Simulation summary

Compound, System, Theory, Remark, Result
aqueous Al-As scission with H3PO4 as the etching species (AlCl2(H2O)-AsH2 cluster for AlAs), "3 additional explicit water molecules, 1 M etchant, pathway in which the metal first binds the incoming group", ωB97M-V/C-PCM//B3LYP-D4, "this method missed its lab check; the change with temperature is unreliable; the metal has fewer neighbors than in many solids, so may react far more easily than its film; the metal may hold too few waters; ωB97M-V's barriers on metals are below measured ones", log10(k_Eyring/s⁻¹) per bond at 80 °C with 1 mol/L etchant 3.0; log10(k_Eyring/s⁻¹) per bond at 160 °C with 1 mol/L etchant 4.7
NH3-mediated hydrolytic cleavage of the Si–H bond of SiF3-H in water, "3 added explicit waters, c(etchant) = 1 mol/L, along the associative path", r2SCAN-D4/SMD//B3LYP-D4, this method missed its lab check, Gibbs energy of activation at 25 °C taken as the largest increase from the reactants or any preceding minimum 70.5 kJ/mol; log10(k_Eyring/s⁻¹) per bond at 25 °C with 1 mol/L etchant 0.4
protonolysis reaction WBr5(g) + N2H4(g) → W(NH2NH)Br4(g) + HBr(g), -, r2SCAN-D4//ωB97X-D3(BJ), the same calculation in ωB97M-V missed its lab check on activation energies; strong spin-orbit coupling is left out, enthalpy of the doublet transition state relative to the separated reactants at 298 K -33.1 kJ/mol
hydroxylated α-Al2O3(0001) (15.3 bridging OH nm⁻²), "reaction O-InMe2* + H2O → O-InMe(OH)* + CH4 (co-reactant's ligand exchange; following O-H* + InMe3 → O-InMe2* + CH4; the grafted In is bonded to one O and one OH of the surface), 1.37 nm² supercell", rev-vdW-DF2//r2SCAN+rVV10, not checked against measurements, adsorption energy E_ads of the reactant (negative = exothermic) -0.69 eV; ΔE_rxn (separated reactants → separated products) -0.76 eV; E(separated products) − E(separated reactants) at the best site found -1.13 eV; ΔE_rxn from separated reactants to products still adsorbed on the surface -0.95 eV; ΔE_des (gaseous product) 0.19 eV
reaction SiH3N(CH3)2* → N(CH3)2* + SiH3* on Ru/Si-terminated CsCl-type RuSi(110) precovered with 12.3 O per nm², surface cell area 0.97 nm², harmonic transition-state theory on optB88-vdW//rev-vdW-DF2, "the same calculation in rev-vdW-DF2 missed its lab check on clean surfaces' barriers; the surface itself rearranges; the layer rearranges into a lower form than its reference; an adsorbed state may be short-lived; it may split as it lands; counts from the reactant's rearranged layer; the top may be too high, as its layer is in a higher form than the reactant's; the search may have missed a lower arrangement of the layer; may include a further rebuilding of the surface; may be too fast, as any rise to the separated fragments isn't counted", log10 of the forward rate constant in s⁻¹ at 200 °C -10.6; log10 of the forward rate constant in s⁻¹ at 300 °C -7.1; log10 of the forward rate constant in s⁻¹ at 400 °C -4.6
the aqueous oxidation of the Si-Si bond of SiH(OH)-SiH2 in the ring SiH(OH)(SiH2)3 (a cluster model of amorphous silicon) by H2O2, "3 further explicit waters, etchant at 1 mol/L, multistep oxidation", ωB97M-V/C-PCM//B3LYP-D4, "this method missed its lab check; in ωB97M-V/SMD it lies below a neighboring minimum, so is no barrier from that side", G(TS1) − G(separated reactants) for Si–O bond formation with H transfer at 25 °C 59.0 kJ/mol
amorphous oxide of Ga and Zn in the atomic ratio 5:1, "O atom (neighbours Ga at 1.83 Å (which has 4 O), Ga at 1.87 Å (4 O), Zn at 2.04 Å (5 O); 2.43 Å from the defect) at interstitial H (charge -1; as H on metal; nearest metals Ga at 1.5 Å, Zn at 2.2 Å, Ga at 2.7 Å, Ga at 3.0 Å and Ga at 3.3 Å)", HSE06 ΔSCF on r2SCAN geometries, "not checked against measurements; a learned potential made the glass; usually not the lowest form at this charge; includes a lasting rearrangement of the glass; without the cell's charged background, about 0.2 eV higher per unit of positive charge", XPS chemical shift ΔE_b of the O 1s level relative to its mean in the defect-free film -0.22 eV
product-side complex on the gas-phase ligand-exchange pathway from WH3Cl3 + BH3 to WH4Cl2 + BH2Cl, multiplicity: singlet, ωB97X-D3(BJ), -, d(B–Cl) for the bond formed by the reaction 1.84 angstrom; Mayer bond order (MBO) of the B–Cl bond created during the reaction 1.02